KRuO3 in Pm-3m | PET-OMat-S (machine-learned potential) | speed of sound (longitudinal, polycrystalline) 7.269 km s⁻¹ | transverse elastic wave velocity in the polycrystal 4.089 km s⁻¹ | elastic Debye temperature θD 591.9 K
Hf2MnCo3 in R-3m | PBEsol | speed of sound (longitudinal, polycrystalline) 5.089 km s⁻¹ | transverse elastic wave velocity in the polycrystal 2.740 km s⁻¹ | elastic Debye temperature θD 385.6 K
SrIn in Pm-3m | r2SCAN | speed of sound (longitudinal, polycrystalline) 3.353 km s⁻¹ | transverse elastic wave velocity in the polycrystal 1.970 km s⁻¹ | elastic Debye temperature θD 201.8 K
Ru6Cd5P in Immm | PBEsol | speed of sound (longitudinal, polycrystalline) 4.572 km s⁻¹ | transverse elastic wave velocity in the polycrystal 2.304 km s⁻¹ | elastic Debye temperature θD 307.6 K
MnCu3Te2Se2 in Cmm2 | PBEsol | speed of sound (longitudinal, polycrystalline) 2.933 km s⁻¹ | transverse elastic wave velocity in the polycrystal 1.613 km s⁻¹ | elastic Debye temperature θD 190.5 K
Fe2Pt2PdMn2Ni in C2/m | HSE06 (remark: doubtful: it relaxed to a cell whose proportions differ from the given one's by over 8%) | speed of sound (longitudinal, polycrystalline) 4.294 km s⁻¹ | transverse elastic wave velocity in the polycrystal 1.969 km s⁻¹ | elastic Debye temperature θD 270.8 K
TiTa3 in Fm-3m | EAM (force field) | speed of sound (longitudinal, polycrystalline) 4.186 km s⁻¹ | transverse elastic wave velocity in the polycrystal 2.082 km s⁻¹ | elastic Debye temperature θD 265.9 K
RuCo5 in Cmmm | r2SCAN | speed of sound (longitudinal, polycrystalline) 5.915 km s⁻¹ | transverse elastic wave velocity in the polycrystal 3.038 km s⁻¹ | elastic Debye temperature θD 448.3 K